Computed values

crystal; case; functional; remark; result
the reaction SiBr2I2* → SiBr2I* + I* on Si/Ti-terminated C54-TiSi2(131) (axes a < b < c); -; harmonic transition-state theory on r2SCAN+rVV10//rev-vdW-DF2; "the same calculation in rev-vdW-DF2 missed its lab check on barriers; it probably has a faster way to split; a reactant or product has no intact minimum; further bonds break past the saddle"; log10 of the backward rate constant in s⁻¹ (300 °C, per site at unit coverages) -0.2
CH₂CCN* → CH₂CC* + N* step on a θ-CuAl₂(101) slab with mixed Al/Cu termination; -; harmonic transition-state theory on optB88-vdW//rev-vdW-DF2; "the same calculation in rev-vdW-DF2 missed its lab check on barriers; the surface itself rearranges"; log10 of the backward rate constant in s⁻¹ (300 °C, per site at unit coverages) -1.3
the reaction SiH3Cl* → SiH3* + Cl* on Si-terminated MnP-type RhSi(011) (axes b < a < c) precovered with 4.4 CH2CHCH2 per nm²; 1.58 nm² cell; harmonic transition-state theory on r2SCAN+rVV10//rev-vdW-DF2; "the same calculation in rev-vdW-DF2 missed its lab check on clean surfaces' barriers; the layer rearranges into a higher form than its reference, and a lower one may exist; the path may rise further; only an estimate, as no saddle converged"; "log10 of the backward rate constant in s⁻¹ (300 °C, per site at unit coverages) -2.3; log10 of the reaction probability per collision from the gas (300 °C, if the layer doesn't block it) -12.2"
bond cleavage in N₂H₄* to yield NH₂NH* and H* on Ir(111) with an acetylacetonate adlayer of 3.1 ligands nm⁻²; 1.61 nm² cell, acac: acetylacetonate; harmonic transition-state theory on r2SCAN+rVV10//rev-vdW-DF2; "the same calculation in rev-vdW-DF2 missed its lab check on clean surfaces' barriers; the layer rearranges into a lower form than its reference; the layer rearranges into a higher form than its reference, and a lower one may exist; the layer has a lower arrangement that the search missed; the barrier may be too high, as the path starts above the reactants' lowest state; the search may have missed a lower arrangement of the layer"; log10 of the backward rate constant in s⁻¹ (300 °C, per site at unit coverages) 8.7
elementary step Si₃H₈* → SiH₃SiH₂SiH₂* + H* on NiSi(111) (Ni/Si termination, PF₃ precoverage 2.6 nm⁻²); slab area 1.16 × 10⁻¹⁴ cm² per cell; harmonic transition-state theory on RPBE//rev-vdW-DF2; -; log10 of the backward rate constant in s⁻¹ (300 °C, per site at unit coverages) -0.2
reaction SiH4* → SiH3* + H* on Si-terminated IrSi(011) (axes b < a < c) precovered with 4.4 PF3 per nm²; slab area 1.57 × 10⁻¹⁴ cm² per cell; harmonic transition-state theory on RPBE//rev-vdW-DF2; "an adsorbed state may be short-lived; the saddle is mainly another motion than the bond's breaking"; log10 of the backward rate constant in s⁻¹ (300 °C, per site at unit coverages) 8.7
SiCl₄* → SiCl₃* + Cl* on N-precovered, Si-terminated Mo₃Si(110) (11.8 N/nm²); slab area 1.35 × 10⁻¹⁴ cm² per cell; harmonic transition-state theory on r2SCAN+rVV10//rev-vdW-DF2; "the same calculation in rev-vdW-DF2 missed its lab check on clean surfaces' barriers; the surface itself rearranges; the layer rearranges into a higher form than its reference, and a lower one may exist; the layer rearranges into a lower form than its reference; the layer has a lower arrangement that the search missed; counts from the reactant's rearranged layer; may include a further rebuilding of the surface"; log10 of the backward rate constant in s⁻¹ (300 °C, per site at unit coverages) -8.6
reaction Rh(MeCp)(chd)* → Rh(cyclo[CH2CHCHCHCHCH])(MeCp)* + H* on Rh(100); chd: 1,3-cyclohexadiene; harmonic transition-state theory on RPBE//rev-vdW-DF2; "a bond is so stretched that an adsorbate may be little more than its pieces; a lower path, on which other bonds change too, may exist"; log10 of the backward rate constant in s⁻¹ (300 °C, per site at unit coverages) -10.4